{"formula": "TaNbN", "sg": "P4/nmm", "case": "(100)-oriented surface, 4.7 Å slab", "xc": "DFT (r2SCAN)", "average DOS within approximately ±0.2 eV of the Fermi level [states/eV per atom]": 0.744}
{"formula": "CoNi2Si6", "sg": "Immm", "case": "(100) surface, 5.6 Å film", "xc": "DFT (LDA)", "remark": "doubtful", "average DOS within approximately ±0.2 eV of the Fermi level [states/eV per atom]": 0.493}